DFT results

Crystal & Symmetry & Functional & Remark & Result \\
\hline
BaFeN$_3$ & Cmcm, #63 & r2SCAN shifted to the HSE06 gap & - & long-wavelength refractive index 3.05; high-frequency dielectric constant ε$_∞$ 9.29; n at 589 nm 4.01; optical birefringence (λ → ∞) 0.785; birefringence (λ = 589 nm) 1.990; photon energy at which the direct absorption coefficient reaches 1 μm⁻¹ 1.77 eV \\
CaRh$_6$Sb$_4$ & P$\bar{6}$m2, #187 & r2SCAN & - & first-neighbor distance r(Rh–Sb) 2.58 Å; first-neighbor distance r(Ca–Sb) 3.19 Å \\
MgZn$_4$Co$_6$O$_{16}$ & Cm, #8 & HSE06 & - & computed band-gap energy 1.46 eV \\
Sm$_2$Ru$_2$O$_7$ & Fd$\bar{3}$m, #227 & r2SCAN & 4f levels left out; 4f moments left out & rate of change of the band gap with pressure -3.1 meV/GPa; computed dE_g/d ln V 0.63 eV; computed volume deformation potential of the minimum direct band gap 0.19 eV; fractional change in magnetic moment per fractional change in volume 0.45; modulus of hydrostatic compression 206 GPa \\
ordered LaAg$_2$In$_{0.5}$Ga$_{1.5}$ & P$\bar{4}$m2, #115 & r2SCAN & - & average Bader volume of La 23.8 Å³; average Bader volume of Ag 22.7 Å³; average Bader volume of In 22.6 Å³; average Bader volume of Ga 19.4 Å³ \\
CuGaTeS & Cc, #9 & r2SCAN & - & CBM effective mass 0.14 m_0 \\
LiMn$_2$(PO$_4$)$_2$ & P2$_1$, #4 & r2SCAN+U & - & max. atomic-sphere spin moment m$_s$ 4.07 μB; energy by which the best altermagnetic configuration is favored over the best non-altermagnetic one -14 meV per magnetic atom \\
AuHfN & I4/mmm & HSE06 & - & computed band-gap energy 0.00 eV \\
SrZn(SeO$_3$)$_2$ & P2$_1$/c, #14 & r2SCAN & - & energy spacing of the two uppermost valence bands 0.00 eV \\
C$_8$H$_{18}$Cu$_3$N$_{12}$O$_6$S$_2$ & P$\bar{1}$, #2 & HSE06 & - & computed band-gap energy 2.92 eV \\
YInWO$_6$ & P4$_2$nm, #102 & r2SCAN & - & Y 4d electron count per atom (filled states) 1.1; barycentre of the filled part of the Y 4d band referenced to the valence band edge E$_v$ -2.98 eV; In 5s electron count per atom (filled states) 0.5; barycentre of the filled part of the In 5s band referenced to the valence band edge E$_v$ -5.34 eV; In 5p electron count per atom (filled states) 0.7; barycentre of the filled part of the In 5p band referenced to the valence band edge E$_v$ -3.66 eV \\
Sr$_3$Ag$_2$In$_3$ & Cmcm, #63 & r2SCAN & - & hyperbolic window width 0.00 eV; interband ε$_2$ averaged over 800–2500 nm 36 \\
Sr$_3$Ir$_2$Zn$_4$ & C2/m, #12 & r2SCAN & - & unscreened plasma frequency 3.11 eV; Fermi velocity v$_F$ (rms) 4.45 ×10⁵ m/s; bulk resistivity × electron mean free path 24.0 ×10⁻¹⁶ Ω m²; minimum plasma frequency 2.53 eV; largest principal plasma frequency 3.58 eV; resistivity–mean free path product along the best axis 18.7 ×10⁻¹⁶ Ω m² \\
FeRh4Zn3 & Pmmm & r2SCAN & - & density of electronic states at ε$_F$ 0.40 per eV per atom \\
Gd$_2$Fe$_{17}$C$_3$ & R$\bar{3}$m, #166 & r2SCAN & - & Gd 5d partial density of states at the Fermi level per eV per Gd atom 0.43; Gd 4f partial density of states at the Fermi level per eV per Gd atom 0.041; Fe 3d partial density of states at the Fermi level per eV per Fe atom 0.40; C 2p partial density of states at the Fermi level per eV per C atom 0.55 \\
ScHfPt$_4$Al$_2$ & P$\bar{6}$m2, #187 & r2SCAN & - & Sc 3d electron count per atom (filled states) 1.7; occupied Sc 3d band center relative to the Fermi level -2.46 eV; Hf 5d electron count per atom (filled states) 2.8; occupied Hf 5d band center relative to the Fermi level -3.11 eV; Pt 5d electron count per atom (filled states) 9.0; occupied Pt 5d band center relative to the Fermi level -3.89 eV \\
FeRhSn$_4$ & I422, #97 & r2SCAN & - & product of resistivity and electron mean free path along the least favourable axis 21.2 ×10⁻¹⁶ Ω m² \\
Ba$_3$Fe$_2$TeO$_9$ & P6$_3$mc, #186 & r2SCAN+U shifted to the HSE06 gap & - & long-wavelength refractive index 2.05; high-frequency dielectric constant ε$_∞$ 4.22; n at 589 nm 2.12; optical birefringence (λ → ∞) 0.027; birefringence (λ = 589 nm) 0.035; Abbe number 23 \\
Ca2ScPt7Ge3 & I-4m2 & r2SCAN & - & Ge 4p electron count per atom (filled states) 3.1; occupied Ge 4p band center relative to the Fermi level -3.88 eV \\
Rh$_3$PdAl$_4$ & P4/mmm, #123 & r2SCAN & - & B$_0$ 201 GPa \\
MnGa3 & Pnma & r2SCAN & - & average volume per atom 15.8 Å³/atom \\
Y$_2$HfRh$_5$Ga$_2$ & P4/mbm, #127 & r2SCAN & - & real part of the dielectric function at 633 nm -0.76; ε$_2$ at 633 nm 15 \\
ZnNiGeO4 & P4122 & r2SCAN+U shifted to the HSE06 gap & - & photon energy at which the direct absorption coefficient reaches 1 μm⁻¹ 4.50 eV; computed absorption edge offset above E$_g$ 0.85 eV; photon energy at which the direct absorption coefficient reaches 10 μm⁻¹ 5.09 eV; α$_{direct}$ at λ = 589 nm 0.00 per μm; theoretical maximum power conversion efficiency of a 0.5 μm thick solar cell from direct absorption 0.0 % \\
Sr$_2$CuRhO$_6$ & I4/m, #87 & r2SCAN & - & mean combined spin moment of each Cu atom and the polarization it induces 1.41 μB; mean combined spin moment of each Rh atom and the polarization it induces 2.58 μB \\
LaPt3Cu2 & P6/mmm & r2SCAN & - & La 5d partial density of states at the Fermi level per eV per La atom 0.50; La 4f partial density of states at the Fermi level per eV per La atom 0.052; Pt 5d partial density of states at the Fermi level per eV per Pt atom 0.32; Cu 3d partial density of states at the Fermi level per eV per Cu atom 0.099 \\
Nd$_3$MnGaS$_7$ & P6$_3$, #173 & r2SCAN & - & effective mass of electrons in the (001) plane 5.4 m_0; electron effective mass along [001] 1.3 m_0 \\
PbYAgS3 & C2/m & r2SCAN shifted to the HSE06 gap & - & refractive index at 3° from [001] at a wavelength of 589 nm 2.96; refractive index at 589 nm for light polarized along b 3.10; index of refraction at 589 nm approximately perpendicular to the bc-plane 3.32 \\
Mg$_{14}$CrVO$_{16}$ & Pmmm, #47 & r2SCAN+U & - & Cr 3d electron count per atom (filled states) 4.5; barycentre of the filled part of the Cr 3d band referenced to the valence band edge E$_v$ -2.98 eV; V 3d electron count per atom (filled states) 3.6; barycentre of the filled part of the V 3d band referenced to the valence band edge E$_v$ -1.95 eV; O 2p electron count per atom (filled states) 5.5; barycentre of the filled part of the O 2p band referenced to the valence band edge E$_v$ -6.08 eV \\
ErPdSn & Pnma, #62 & r2SCAN & 4f levels left out & computed band gap with SOC 0.00 eV \\
Mn6FeCo & P4/mmm & r2SCAN & - & on-site magnetic moment m_Fe 1.60 μB; on-site magnetic moment m_Co 1.51 μB \\
SrPdSnSb & Cmcm & r2SCAN+rVV10 & - & ⟨q$_{Bader}$⟩(Sr) 1.41 e; ⟨q$_{Bader}$⟩(Pd) -0.94 e; ⟨q$_{Bader}$⟩(Sn) 0.17 e; ⟨q$_{Bader}$⟩(Sb) -0.65 e \\
ordered NaInTe$_{1.5}$Se$_{0.5}$ & C2, #5 & r2SCAN+rVV10 shifted to the HSE06 gap & - & computed absorption edge offset above E$_g$ 0.13 eV; photon energy at which the direct absorption coefficient reaches 10 μm⁻¹ 2.95 eV; α$_{direct}$ at λ = 589 nm 0.00 per μm; theoretical maximum power conversion efficiency of a 0.5 μm thick solar cell from direct absorption 16.1 % \\